Simulation summary

crystal  system  method  remark  most stable charge state over the full EF range of the a-In3GaZn2O8 bandgap [e]
interstitial H near the a-Al2O3/a-In3GaZn2O8 interface  on the a-In3GaZn2O8 side, 2.5 Å from interface 1, bonds to O: 1 at charge +1, 1 at charge -1  HSE06  one site in one model; shallow levels aren't counted  1
O vacancy near the amorphous HfO2/amorphous In3GaZn2O8 interface  distance to interface 1 = 3.3 Å, in a-HfO2, Hf coordination number 4  HISS  one site in one model; shallow levels aren't counted; a nearby site is lower; a lower state of another sort isn't counted; includes a wider rearrangement of the stack; a lower structure may be missing  2